DFT results

| formula | space group | system | functional | result |
|---|---|---|---|---|
| Bi2InS4Cl | C2/m | (010) surface, 9.7 Å film | DFT (r2SCAN) | ionisation energy 5.98 eV |
| ordered YAgSe0.25S0.75Te | Pm, #6 | - | MACE-MPA-0 (machine-learned potential) | volume 26.6 Å^3/atom |